{"compound": "beta-Si3N4", "system": "lead-on-silicon substitution, charge 0, atom: N with 3 Si at 1.76 Å, 2.9 Å from the defect", "method": "r2SCAN", "net Bader charge on N in the ground state [e]": -2.31, "defect-induced change in the Bader charge on nitrogen [e]": 0.00}
{"compound": "α-cristobalite SiO2(101) with 4.9 single silanols per nm²", "system": "N atom (in a molecule with no bond to the surface; bonded to H, C and N; donating an H bond to O) of intact adsorbed 1,2,4-triazole, coverage 0.61 per nm²", "method": "r²SCAN on r²SCAN+rVV10 geometries", "N Bader charge (ground state) [e]": -0.92, "Bader atomic charge q(N) in the core-hole final state, hole charge counted [e]": -0.99, "screening electrons gained by the adsorbate with the core hole (Bader count, which overstates charge transfer)": 0.11}
{"compound": "hexagonal GaN", "system": "fluorine-silicon pair (F_i–Si_Ga), charge 0", "method": "r2SCAN", "Bader charge of one N atom 1.8 Å from the defect center [e]": -1.78, "mean QTAIM charge q(N) of 2 atoms 1.9 Å from the centre of the defect [e]": -1.82, "mean QTAIM charge q(Ga) of 2 atoms 2.5 Å from the centre of the defect [e]": 1.68, "mean QTAIM charge q(Ga) of 2 atoms 2.7 Å from the centre of the defect [e]": 1.61, "Bader charge of one N atom 2.7 Å from the defect center [e]": -1.81, "mean QTAIM charge q(N) of 3 atoms 3.0 Å from the centre of the defect [e]": -1.59}
{"compound": "OH-terminated m-HfO2(-111) (terminal OH: 2.3 nm⁻², bridging OH: 2.3 nm⁻²)", "system": "N atom (bonded to 2 C and Hf; accepting an H bond from O) of intact adsorbed Hf(NEtMe)4, coverage 0.76 per nm²", "method": "r²SCAN on r²SCAN+rVV10 geometries", "N Bader charge (ground state) [e]": -1.26, "Bader atomic charge q(N) in the core-hole final state, hole charge counted [e]": -1.19, "screening electrons gained by the adsorbate with the core hole (Bader count, which overstates charge transfer)": 0.18}
{"compound": "wurtzite AlN", "space_group": "P63mc", "system": "vacancy-boron pair (V_Al–B_Al), charge -3, atom: N with 1 B at 1.50 Å and 2 Al at 1.84 to 1.85 Å, 1.5 Å from the defect", "method": "r2SCAN", "net Bader charge on N in the ground state [e]": -2.29, "defect-induced change in the Bader charge on nitrogen [e]": 0.11}
{"compound": "bare Ru(0001) surface", "system": "N atom (in C4H12N2Ti; bonded to 2 C and Ti, and to Ru of the surface) of the adsorbed product of the step Ti(NMe2)3* → Ti(NMe2)2* + NMe2* (earlier: Ti(NMe2)4 dissociates at its bond to NMe2), coverage 0.99 per nm²", "method": "r²SCAN on r²SCAN+rVV10 geometries", "remark": "the product may have lower forms", "N Bader charge (ground state) [e]": -1.19, "Bader atomic charge q(N) in the core-hole final state, hole charge counted [e]": -1.18, "screening electrons gained by the adsorbate with the core hole (Bader count, which overstates charge transfer)": 0.73}